Q: What does r2SCAN+rVV10 give for BiSe2 (C2/m)?
A: The computed E_g is 0.94 eV.

Q: What does HSE06 give for NaGaSi2O6 (I41/a)?
A: The computed E_g is 5.97 eV.